{"compound": "Sc3In2N5", "space_group": "C2/m", "system": "(110) surface, 9.1 Å film", "method": "r²SCAN", "electron affinity χ [eV]": 3.1}
{"compound": "scandium(III) oxide(0001) surface", "space_group": "No. 167", "system": "slab thickness = 7.1 Å", "method": "PBE", "remark": "doubtful: it includes the strain energy of another functional's geometry", "E_surf [J/m^2]": 1.3}
{"compound": "AlIr", "space_group": "R-3m", "method": "r²SCAN", "a [angstrom]": 2.828, "c-axis length [angstrom]": 12.17}
{"compound": "lithium fluoride", "system": "V_Li×, Li-rich limit, 32-atom supercell", "method": "PBE", "E_f [eV]": 6.6}
{"compound": "MnP-type palladium monosilicide(100) surface", "system": "slab thickness = 8.4 Å", "method": "PW91", "remark": "doubtful: it includes the strain energy of another functional's geometry", "E_surf [J/m^2]": 1.5}
{"compound": "lithium zinc thiophosphate(100) surface", "space_group": "No. 82", "system": "slab thickness = 11.4 Å", "method": "PBEsol", "average nearest-neighbor distance ⟨dNN⟩ [angstrom]": 2.124, "film thickness measured between the outermost atomic centers [angstrom]": 11.24, "shortest interatomic distance [angstrom]": 1.972}
{"compound": "K₂CsCl₃", "space_group": "No. 12", "method": "HSE06@PBE", "calculated bandgap energy [eV]": 6.5}
{"compound": "NiCoRu₂(110) surface", "space_group": "No. 47", "system": "slab thickness = 8.4 Å", "method": "PBE", "density of states within about 0.2 eV of the Fermi energy [states/eV per atom]": 1.371, "spin polarization near EF [%]": -8.13, "largest atomic spin magnetic moment [Bohr magnetons]": 1.293}